DFT results

Compound & System & Method & Remark & Result \\
\hline
H2O adsorbed on Mo(110) precovered with 2.3 acac per nm² & 1.75 nm² cell, acac: acetylacetonate & rev-vdW-DF2 & this method missed its lab check on clean surfaces; the layer has a lower arrangement that the search missed & adsorption energy (negative if bound) -0.81 eV \\
HBr adsorbed on bare zinc-blende ZnS(110) & coverage 0.82 per nm², intact & RPBE-D3//r2SCAN+rVV10 & the same calculation in r2SCAN+rVV10 missed its lab check; at best metastable, as a reacted form is lower in r2SCAN+rVV10 & adsorption energy (negative if bound) -0.31 eV \\
ClF3 adsorbed on β-Si3N4(0001) with 6.0 OH and 6.0 NH per nm² & coverage 0.67 per nm², intact & rev-vdW-DF2//r2SCAN+rVV10 & not checked against measurements; the surface is metastable, as it has a lower form; at best metastable, as a reacted form is lower in r2SCAN+rVV10 & adsorption energy (negative if bound) -0.61 eV \\
MoO2Cl adsorbed on Si-terminated Mo3Si(110) precovered with 17.7 Si per nm² & 1.35 nm² cell & RPBE//rev-vdW-DF2 & the same calculation in rev-vdW-DF2 missed its lab check on clean surfaces; the search may have missed a lower arrangement of the layer & adsorption energy (negative if bound) -2.28 eV \\
atomic I adsorbed on Rh(111) precovered with 5.0 I per nm² & 1.01 nm² cell & rev-vdW-DF2 & this method missed its lab check on clean surfaces & adsorption energy (negative if bound) -2.32 eV; change in adsorption energy from the clean surface (positive if weaker) 1.08 eV \\
SiH$_4$ on Si-terminated CoSi$_2$(111) with 9.9 Cl atoms per nm² preadsorbed & lateral cell area: 1.12 nm² & optB88-vdW//rev-vdW-DF2 & the same calculation in rev-vdW-DF2 missed its lab check on clean surfaces; the surface itself rearranges; the layer has a lower arrangement that the search missed; may include a further rebuilding of the surface & adsorption energy (negative if bound) -0.25 eV; change in adsorption energy from the clean surface (positive if weaker) 0.01 eV \\
BCl$_3$ adsorbed on α-cristobalite SiO$_2$(101) with 4.9 OCH$_3$ per nm² & molecular adsorption, coverage 0.61 nm⁻² & rev-vdW-DF2//r2SCAN+rVV10 & not checked against measurements; distant slab atoms move, so it may depend on the cell's size; at best metastable, as a reacted form is lower in r2SCAN+rVV10 & adsorption energy (negative if bound) -0.46 eV \\
H$_2$O$_2$ on clean GaAs(110) & molecular adsorption, coverage 0.74 nm⁻² & r2SCAN+rVV10 & this method missed its lab check; at best metastable, as a reacted form is lower in r2SCAN+rVV10 & adsorption energy (negative if bound) -0.92 eV \\